a free-standing (001) film of 2 cation layers cut from monoclinic (P21/c) Hf0.5Zr0.5O2, Hf and Zr in alternate planes, with 2 × (O replaced by 2 F) on each face per 27 Å² cell
functional: LDA on r²SCAN+rVV10 geometries
remark: not checked against measurements
magnitude of the vacuum-level step across the film: 0.05 eV